decomposition of the SiCl adsorbate to Cl and Si adatoms on cobalt (0001)
functional: harmonic transition-state theory on rev-vdW-DF2
remark: this method missed its lab check on barriers
log10 of the forward rate constant in s⁻¹ at 200 °C: 7.7
log10 of the forward rate constant in s⁻¹ at 300 °C: 8.6
log10 of the forward rate constant in s⁻¹ at 400 °C: 9.2
log10 kb (s⁻¹ per site, unit coverages) at 300 °C: 8.0

reaction CH2CHCHCHCHCHCC* + O* → CHCHCHCHCHCHCC* + OH* on the Cu(111) surface
functional: harmonic transition-state theory on optB88-vdW//rev-vdW-DF2
remark: the same calculation in rev-vdW-DF2 missed its lab check on barriers
log10 of the forward rate constant in s⁻¹ at 200 °C, per site at unit coverages: 2.7
log10 of the forward rate constant in s⁻¹ at 300 °C, per site at unit coverages: 4.4
log10 of the forward rate constant in s⁻¹ at 400 °C, per site at unit coverages: 5.7
log10 kb (s⁻¹ per site, unit coverages) at 300 °C: 6.4

bromine loss from adsorbed TiBr3 (TiBr3* → TiBr2* + Br*) on the Si/Ti-terminated C54-TiSi2(131) slab with bulk axes a < b < c
functional: harmonic transition-state theory on rev-vdW-DF2
remark: this method missed its lab check on barriers
log10 of the forward rate constant in s⁻¹ at 200 °C: 7.2
log10 of the forward rate constant in s⁻¹ at 300 °C: 8.1
log10 of the forward rate constant in s⁻¹ at 400 °C: 8.8
log10 kb (s⁻¹ per site, unit coverages) at 300 °C: 6.3

the reaction Mo(EtCp)* + O* → Mo* + cyclo[C(CH2CH3)(O)CHCHCHCH]* on Mo(110)
functional: harmonic transition-state theory on optB88-vdW//rev-vdW-DF2
remark: the same calculation in rev-vdW-DF2 missed its lab check on barriers; a lower path, on which other bonds change too, may exist
log10 of the forward rate constant in s⁻¹ at 200 °C, per site at unit coverages: -15.2
log10 of the forward rate constant in s⁻¹ at 300 °C, per site at unit coverages: -10.2
log10 of the forward rate constant in s⁻¹ at 400 °C, per site at unit coverages: -6.7
log10 kb (s⁻¹ per site, unit coverages) at 300 °C: 3.7